Calculated properties

Crystal  System  Method  Remark  Result
F in place of one N atom 4.8 Å below the N-terminated ε-TaN(10-11) surface  -  r²SCAN+rVV10 on rescaled rev-vdW-DF2 geometries  the same calculation in rev-vdW-DF2 missed its lab check on pure metals  substitution energy (F taken from gaseous HF minus ½ H2, N returned to gaseous NH3 minus 3/2 H2) 3.55 eV
a-InGaZnO4  In atom (bonded to 6 O; 2.94 Å from the defect) at an O vacancy holding two H (charge 0; as two H on metals; the missing O was bonded to 3 In and 1 Zn; nearest metals Zn at 1.9 Å, In at 2.2 Å, In at 2.2 Å, In at 2.3 Å and Zn at 3.0 Å)  HSE06 on r²SCAN geometries  such values missed their lab check, which had only other elements; a learned potential made the glass  quadrupole coupling constant C_Q of ¹¹⁵In -303 MHz
O-vacancy defect in amorphous In2O3  180-atom supercell, sample 4  HISS + transition-state theory with r²SCAN prefactors  a learned potential made the glass; not checked against measurements; the highest saddle's energy is only estimated  log10 of the defect diffusion coefficient in cm²/s for charge state +2 at 100 °C -20.4; log10 of the defect diffusion coefficient in cm²/s for charge state +2 at 200 °C -16.4; log10 of the defect diffusion coefficient in cm²/s for charge state +2 at 300 °C -13.8; log10 of the defect diffusion coefficient in cm²/s for charge state +2 at 400 °C -12.0
bare Au(111) facet  reaction MoCl5 → MoCl4* + Cl* (dissociative adsorption), 1.16 nm² surface cell  r²SCAN+rVV10  -  ZPE contribution to the surface reaction barrier Ea, referenced to the adsorbed reactant 0.00 eV; zero-point vibrational energy (ZPVE) correction to the TS energy, relative to the separated reactants -0.01 eV; ZPE contribution to the adsorption energy of the precursor state before reaction -0.01 eV; ZPE correction to the reaction energy, separated reactants → product -0.01 eV
B–O bond scission via acidic hydrolysis with H3O⁺(aq) in the B(OH)2–OSi(OH)3 cluster model of borosilicate glass  no further explicit waters, etchant at 1 mol/L, associative path  LC-ωPBE-D3(BJ)/SMD//B3LYP-D4  this method missed its lab check; the change with temperature is unreliable; with so few waters the separated reactants lie too high, so the etchant seems too reactive  log10 of the per-bond transition state theory rate in s⁻¹ at 80 °C in 1 M etchant 0.8; log10 of the per-bond transition state theory rate in s⁻¹ at 160 °C in 1 M etchant 2.5
hexagonal wurtzite GaN with a cation-site Zn fraction of 4.17% and an anion-site O fraction of 4.17%  unstressed, disorder represented by a single Ga46Zn2N46O2 quasirandom cell  DFT (LDA)  not checked against measurements  κ⊥ (static, perpendicular to c, fixed strain) 9.80; clamped static relative permittivity along the c axis 10.79
Gd in place of Hf at the 180° domain wall on (100) in polar orthorhombic (Pca21) HfO2  with the tetragonal pattern kept and the polar layers in register, charge -1, defect at (0, 0, 0) of the non-polar parent's cell, one defect per 51 Å² of wall, wall moving with oxygen staying in its cation tetrahedron  LDA on r²SCAN+rVV10 geometries  not checked against measurements; the fixed cell favours places midway through a step; depends on the cell's width; uncorrected for its images' field, which can attract the wall  Ea for the wall step through the defect, easier direction 0.041 eV; energy barrier for the domain wall to step through the defect in the harder direction 0.042 eV; largest overall uphill energy for the domain wall to get past the defect, easier of the two directions 0.402 eV; overall energy barrier for the domain wall to pass the defect, harder direction 0.406 eV
W (110), bare  butanal adsorbed, 1.13 nm² supercell  r²SCAN+rVV10  -  shift in the slab cell's dipole moment caused by adsorption (positive end towards vacuum counted as positive) 0.46 e Å; change in work function upon adsorption -0.74 eV; zero-point energy correction to the adsorption energy -0.03 eV; entropy of adsorption in the harmonic approximation at 250 °C and 1 bar -202 J/(mol K)